Simulation summary

We ran SevenNet-l3i5 (machine-learned potential) on Sn7Ge6Pb2Si in #6 and found that its G_Hill is 12.21 GPa, its polycrystalline Young's modulus (Hill) is 33.70 GPa, its highest Gamma-point phonon wavenumber of the calculated cell is 338.0 cm-1, its ΔE_mix vs. Pm Sn7Ge6Si3 and Pm Sn7Ge6Pb3 is 15.84 meV per atom, its Hill-averaged Poisson ratio is 0.380 and its v_L (polycrystal) is 3.308 km s⁻¹.
We ran HSE06 on NiBa2SeO6 in #225 (remark: not the ground state) and found that its G_Hill is 74.76 GPa, its polycrystalline Young's modulus (Hill) is 189.6 GPa, its c11 is 198.8 GPa, its c12 is 104.9 GPa, its c44 is 102.1 GPa and its highest spin magnetic moment among all atomic sites is 1.787 μ_B.